3C-silicon carbide (#216), scandium-on-carbon substitution, 1×10²⁰ cm⁻³ defects in the +1 charge state, Sc displaced on relaxation into an interstitial–vacancy-like pair, without phonon–carrier scattering
functional: r²SCAN + T-matrix and Boltzmann transport
remark: this method missed its lab check on dopants that give free carriers
avg. phonon-defect scattering rate (ΔM only, f = 2 THz): 0.097 ns⁻¹
avg. phonon-defect scattering rate (ΔM only, f = 3 THz): 0.57 ns⁻¹
avg. phonon-defect scattering rate (ΔM only, f = 4 THz): 2.3 ns⁻¹
avg. phonon-defect scattering rate (ΔM only, f = 6 THz): 23 ns⁻¹
avg. phonon-defect scattering rate (ΔM only, f = 8 THz): 90 ns⁻¹
avg. phonon-defect scattering rate (ΔM only, f = 12 THz): 34 ns⁻¹

ZnInGaO<sub>4</sub> (indium gallium zinc oxide) (#160), platinum-on-zinc substitution, ordered structure, charge state +2, 2 unpaired electrons, free-carrier scattering neglected, defect concentration 1 × 10²⁰ cm⁻³
functional: HSE06 (partly with r²SCAN force constants) + T-matrix and Boltzmann transport
remark: the same calculation in r2SCAN missed its lab check on dopants that give free carriers; leaves out scattering by the defect's spin or reorientation; the real, disordered material conducts heat much less well
avg. phonon-defect scattering rate (ΔM only, f = 0.5 THz): 0.020 ns⁻¹
avg. phonon-defect scattering rate (ΔM only, f = 1 THz): 0.42 ns⁻¹
avg. phonon-defect scattering rate (ΔM only, f = 1.5 THz): 3.7 ns⁻¹
avg. phonon-defect scattering rate (ΔM only, f = 2 THz): 43 ns⁻¹
avg. phonon-defect scattering rate (ΔM only, f = 3 THz): 39 ns⁻¹
avg. phonon-defect scattering rate (ΔM only, f = 4 THz): 47 ns⁻¹

wurtzite indium nitride, phosphorus-on-nitrogen substitution, neutral charge state, defect density 1×10²⁰ cm⁻³
functional: HSE06 (partly with r²SCAN force constants) + T-matrix and Boltzmann transport
remark: the same calculation in r2SCAN missed its lab check
avg. phonon-defect scattering rate (ΔM only, f = 0.5 THz): 0.00039 ns⁻¹
avg. phonon-defect scattering rate (ΔM only, f = 1 THz): 0.0061 ns⁻¹
avg. phonon-defect scattering rate (ΔM only, f = 1.5 THz): 0.031 ns⁻¹
avg. phonon-defect scattering rate (ΔM only, f = 2 THz): 0.10 ns⁻¹
avg. phonon-defect scattering rate (ΔM only, f = 3 THz): 0.76 ns⁻¹
avg. phonon-defect scattering rate (ΔM only, f = 4 THz): 0.50 ns⁻¹

zinc-blende GaAs (F-43m), P on As's site, neutral, 1e20 defects/cm³
functional: PBEsol (partly with r²SCAN force constants) + T-matrix and Boltzmann transport
remark: the same calculation in r2SCAN missed its lab check
avg. phonon-defect scattering rate (ΔM only, f = 0.5 THz): 0.0052 ns⁻¹
avg. phonon-defect scattering rate (ΔM only, f = 1 THz): 0.095 ns⁻¹
avg. phonon-defect scattering rate (ΔM only, f = 1.5 THz): 0.67 ns⁻¹
avg. phonon-defect scattering rate (ΔM only, f = 2 THz): 3.8 ns⁻¹
avg. phonon-defect scattering rate (ΔM only, f = 3 THz): 13 ns⁻¹
avg. phonon-defect scattering rate (ΔM only, f = 4 THz): 3.6 ns⁻¹

MgO (magnesium oxide) (#225), gold-on-magnesium substitution, q = +1, S = 2/2, without phonon–carrier scattering, n<sub>def</sub> = 1×10²⁰ cm⁻³
functional: HSE06 (partly with r²SCAN force constants) + T-matrix and Boltzmann transport
remark: the same calculation in r2SCAN missed its lab check on dopants that give free carriers; leaves out scattering by the defect's spin or reorientation
avg. phonon-defect scattering rate (ΔM only, f = 2 THz): 13 ns⁻¹
avg. phonon-defect scattering rate (ΔM only, f = 3 THz): 570 ns⁻¹
avg. phonon-defect scattering rate (ΔM only, f = 4 THz): 170 ns⁻¹
avg. phonon-defect scattering rate (ΔM only, f = 6 THz): 46 ns⁻¹
avg. phonon-defect scattering rate (ΔM only, f = 8 THz): 26 ns⁻¹
avg. phonon-defect scattering rate (ΔM only, f = 12 THz): 22 ns⁻¹

C (carbon) (#227), substitutional gallium atom, 1E20 defects/cc, defect charge -1, free-carrier scattering off
functional: HSE06 (partly with r²SCAN force constants) + T-matrix and Boltzmann transport
remark: the same calculation in r2SCAN missed its lab check on dopants that give free carriers
avg. phonon-defect scattering rate (ΔM only, f = 4 THz): 1.3 ns⁻¹
avg. phonon-defect scattering rate (ΔM only, f = 6 THz): 10 ns⁻¹
avg. phonon-defect scattering rate (ΔM only, f = 8 THz): 87 ns⁻¹
avg. phonon-defect scattering rate (ΔM only, f = 12 THz): 280 ns⁻¹
avg. phonon-defect scattering rate (ΔM only, f = 16 THz): 80 ns⁻¹
avg. phonon-defect scattering rate (ΔM only, f = 24 THz): 74 ns⁻¹

monoclinic hafnium oxide, niobium-on-hafnium substitution, 1E20 defects/cc, defect charge +1, free-carrier scattering off
functional: HSE06 (partly with r²SCAN force constants) + T-matrix and Boltzmann transport
remark: the same calculation in r2SCAN missed its lab check on dopants that give free carriers; the host's anharmonic force constants fit less well than usual
avg. phonon-defect scattering rate (ΔM only, f = 1.5 THz): 0.26 ns⁻¹
avg. phonon-defect scattering rate (ΔM only, f = 2 THz): 0.85 ns⁻¹
avg. phonon-defect scattering rate (ΔM only, f = 3 THz): 6.1 ns⁻¹
avg. phonon-defect scattering rate (ΔM only, f = 4 THz): 24 ns⁻¹
avg. phonon-defect scattering rate (ΔM only, f = 6 THz): 37 ns⁻¹
avg. phonon-defect scattering rate (ΔM only, f = 8 THz): 49 ns⁻¹

alpha-germanium, substitutional tungsten atom, neutral charge state, spin moment 2 μ<sub>B</sub>, defect density 1×10²⁰ cm⁻³
functional: PBEsol (partly with r²SCAN force constants) + T-matrix and Boltzmann transport
remark: the same calculation in r2SCAN missed its lab check; leaves out scattering by the defect's spin or reorientation; from a small supercell, whose images affect the defect strongly; the host's gap nearly or wholly closes in this functional
avg. phonon-defect scattering rate (ΔM only, f = 0.5 THz): 0.036 ns⁻¹
avg. phonon-defect scattering rate (ΔM only, f = 1 THz): 0.92 ns⁻¹
avg. phonon-defect scattering rate (ΔM only, f = 1.5 THz): 23 ns⁻¹
avg. phonon-defect scattering rate (ΔM only, f = 2 THz): 40 ns⁻¹
avg. phonon-defect scattering rate (ΔM only, f = 3 THz): 19 ns⁻¹
avg. phonon-defect scattering rate (ΔM only, f = 4 THz): 13 ns⁻¹

diamond cubic silicon (#227), substitutional iron atom, charge state -1, 1 unpaired electron, free-carrier scattering neglected, defect concentration 1 × 10²⁰ cm⁻³
functional: r²SCAN + T-matrix and Boltzmann transport
remark: this method missed its lab check on dopants that give free carriers; leaves out scattering by the defect's spin or reorientation; rough, as its electronic state depends on the k-points
avg. phonon-defect scattering rate (ΔM only, f = 1 THz): 0.027 ns⁻¹
avg. phonon-defect scattering rate (ΔM only, f = 1.5 THz): 0.16 ns⁻¹
avg. phonon-defect scattering rate (ΔM only, f = 2 THz): 0.61 ns⁻¹
avg. phonon-defect scattering rate (ΔM only, f = 3 THz): 8.0 ns⁻¹
avg. phonon-defect scattering rate (ΔM only, f = 4 THz): 42 ns⁻¹
avg. phonon-defect scattering rate (ΔM only, f = 6 THz): 24 ns⁻¹

rutile tin dioxide, hydrogen-on-oxygen substitution, 1E20 defects/cc, defect charge +1, free-carrier scattering off
functional: PBEsol (partly with r²SCAN force constants) + T-matrix and Boltzmann transport
remark: the same calculation in r2SCAN missed its lab check on dopants that give free carriers; rough, as a distortion around the defect is nearly unstable
avg. phonon-defect scattering rate (ΔM only, f = 1.5 THz): 0.012 ns⁻¹
avg. phonon-defect scattering rate (ΔM only, f = 2 THz): 0.036 ns⁻¹
avg. phonon-defect scattering rate (ΔM only, f = 3 THz): 0.21 ns⁻¹
avg. phonon-defect scattering rate (ΔM only, f = 4 THz): 0.86 ns⁻¹
avg. phonon-defect scattering rate (ΔM only, f = 6 THz): 4.1 ns⁻¹
avg. phonon-defect scattering rate (ΔM only, f = 8 THz): 20 ns⁻¹

cubic indium phosphide (#216), lead-on-indium substitution, 1E20 defects/cc, defect charge +1, free-carrier scattering off
functional: HSE06 (partly with r²SCAN force constants) + T-matrix and Boltzmann transport
remark: the same calculation in r2SCAN missed its lab check on dopants that give free carriers
avg. phonon-defect scattering rate (ΔM only, f = 0.5 THz): 0.033 ns⁻¹
avg. phonon-defect scattering rate (ΔM only, f = 1 THz): 0.99 ns⁻¹
avg. phonon-defect scattering rate (ΔM only, f = 1.5 THz): 25 ns⁻¹
avg. phonon-defect scattering rate (ΔM only, f = 2 THz): 30 ns⁻¹
avg. phonon-defect scattering rate (ΔM only, f = 3 THz): 16 ns⁻¹

zincblende boron phosphide (#216), zirconium-on-boron substitution, charge state +1, off-center Zr, free-carrier scattering neglected, defect concentration 1×10²⁰ cm⁻³
functional: PBEsol (partly with r²SCAN force constants) + T-matrix and Boltzmann transport
remark: the same calculation in r2SCAN missed its lab check on dopants that give free carriers; from a small supercell, whose images affect the defect strongly
avg. phonon-defect scattering rate (ΔM only, f = 1.5 THz): 0.30 ns⁻¹
avg. phonon-defect scattering rate (ΔM only, f = 2 THz): 1.1 ns⁻¹
avg. phonon-defect scattering rate (ΔM only, f = 3 THz): 9.7 ns⁻¹
avg. phonon-defect scattering rate (ΔM only, f = 4 THz): 90 ns⁻¹
avg. phonon-defect scattering rate (ΔM only, f = 6 THz): 140 ns⁻¹
avg. phonon-defect scattering rate (ΔM only, f = 8 THz): 73 ns⁻¹